Simulation summary

r²SCAN gives Fe2 Pt3 W1 (space group P4/mmm) an elastic constant C11 of 492 GPa, an elastic constant C12 of 78.4 GPa, an elastic constant C13 of 166 GPa, an elastic constant C33 of 370 GPa, an elastic constant C44 of 128 GPa and an elastic constant C66 of 70.9 GPa.
r²SCAN predicts that Au1 Hf6 Sn1 (space group Pm-3) has an elastic constant C11 of 257 GPa, an elastic constant C12 of 59.3 GPa and an elastic constant C44 of 59.3 GPa.
r²SCAN+rVV10 predicts that C22H28CoN2O10 (space group P-1) has an elastic constant C45 of -1.8 GPa, an elastic constant C46 of -1.5 GPa and an elastic constant C56 of -0.5 GPa.
r²SCAN gives Co1 Mg1 Sc3 (space group P21/m) an elastic constant C46 of 9.0 GPa.
r²SCAN predicts that Bi1 In1 Ir2 Nb2 (space group I-42d) has an elastic constant C11 of 259 GPa, an elastic constant C12 of 130 GPa, an elastic constant C13 of 129 GPa, an elastic constant C33 of 254 GPa, an elastic constant C44 of 63.5 GPa and an elastic constant C66 of 65.1 GPa.
r²SCAN+rVV10 gives C9H14Br2N4 (space group P21/m) an elastic constant C46 of 0.8 GPa.
r²SCAN+U gives Mg1 Mn5 O24 P6 Ti1 (space group P1) an elastic constant C11 of 190 GPa, an elastic constant C12 of 70.7 GPa, an elastic constant C13 of 88.5 GPa, an elastic constant C22 of 132 GPa, an elastic constant C23 of 66.9 GPa and an elastic constant C33 of 153 GPa.
r²SCAN predicts that La4 O4 S2 Se1 (space group Amm2) has an elastic constant C44 of 47.5 GPa, an elastic constant C55 of 12.4 GPa and an elastic constant C66 of 49.5 GPa.
r²SCAN gives TiNbC2 (space group R-3m) an elastic constant C11 of 567 GPa, an elastic constant C12 of 140 GPa, an elastic constant C13 of 158 GPa, an elastic constant C33 of 538 GPa, an elastic constant C44 of 220 GPa and an elastic constant C14 of 20.5 GPa.
r²SCAN gives Al1 Cr4 Cu1 Se8 (space group F-43m) an elastic constant C11 of 121 GPa, an elastic constant C12 of 59.5 GPa and an elastic constant C44 of 44.7 GPa.
r²SCAN predicts that Hf1 Mo2 Nb1 (space group P4/mmm) has an elastic constant C11 of 285 GPa, an elastic constant C12 of 157 GPa, an elastic constant C13 of 136 GPa, an elastic constant C33 of 281 GPa, an elastic constant C44 of 26.0 GPa and an elastic constant C66 of 28.7 GPa.
r²SCAN gives Pb2Pd(SeO3)2Cl2 (space group P21/c) an elastic constant C11 of 42.3 GPa, an elastic constant C12 of 37.1 GPa, an elastic constant C13 of 23.5 GPa, an elastic constant C22 of 52.9 GPa, an elastic constant C23 of 25.4 GPa and an elastic constant C33 of 60.0 GPa.